Q: What does r2SCAN give for Ga substituted at the Ta position in non-crystalline Ta50N32O18 (site-averaged) (remark: not checked against measurements; a learned potential made the glass; only 2 sites gave a value; sites were chosen for an easy hop of the host's atom)?
A: The dopant–vacancy pair binding energy, adjacent Ta vacancy, positive if attractive is 0.11 eV and the ΔQ relative to Ta self-diffusion (ΔE_m − E_b, vacancy mechanism, E_b > 0 for attraction) is -0.96 eV.

Task: estimate the RPBE on r2SCAN geometries result for K on Ta's site in amorphous TaB2 (mean over sites) (remark: not checked against measurements; a learned potential made the glass; some hops differ from the host atom's; only 2 sites gave a value; sites were chosen for an easy hop of the host's atom).
Answer: dopant–vacancy pair binding energy, adjacent Ta vacancy, positive if attractive 0.41 eV and ΔQ relative to Ta self-diffusion (ΔE_m − E_b, vacancy mechanism, E_b > 0 for attraction) -1.67 eV

Q: What does PBEsol on r2SCAN geometries give for Ru on Ta's site in amorphous Ta50N32O18 (mean over sites) (remark: not checked against measurements; a learned potential made the glass; some hops differ from the host atom's; sites were chosen for an easy hop of the host's atom)?
A: The dopant–vacancy pair binding energy, adjacent Ta vacancy, positive if attractive is -0.50 eV.

Task: estimate the PBEsol on r2SCAN geometries result for Y substituted at the Ta position in non-crystalline Ru37Ta37N26 (site-averaged) (remark: not checked against measurements; a learned potential made the glass; some hops differ from the host atom's; only 2 sites gave a value; sites were chosen for an easy hop of the host's atom).
Answer: dopant–vacancy pair binding energy, adjacent Ta vacancy, positive if attractive -0.10 eV and ΔQ relative to Ta self-diffusion (ΔE_m − E_b, vacancy mechanism, E_b > 0 for attraction) -1.08 eV